DFT results

Fe2MnNi5 (Pmmm) by SevenNet-0 (machine-learned potential) → bulk modulus 143 GPa
cubic AuScHg$_{2}$ (Fm$\bar{3}$m) by PET-MAD-S 1.6 (machine-learned potential) → bulk modulus 87 GPa